DFT results

Task: estimate the WC result for eta-Cu₂In.
Answer: electronic density of states near the Fermi level (within about 0.2 eV) 0.184 states/eV per atom

Q: What does PBEsol give for a 2D slab of Mo2 Re1 S5 Se1 (+2% uniaxial strain along a shortest lattice vector)?
A: The electronic density of states near the Fermi level (within about 0.2 eV) is 0.453 states/eV per atom, the strain energy is 2.946 meV per atom and the uniaxial stress as force per unit width (positive for tension) is 1.768 N/m.

Q: What does LDA give for Mg3CO (space group Cmme)?
A: The electronic density of states near the Fermi level (within about 0.2 eV) is 0.080 states/eV per atom.

Q: What does rSCAN give for CoV2RuO6 (space group R3) (+1% biaxial strain in the (0001) plane)?
A: The electronic density of states near the Fermi level (within about 0.2 eV) is 0.488 states/eV per atom, the spin polarization near EF is 99.75 % and the max. atomic spin moment ms is 2.472 μB.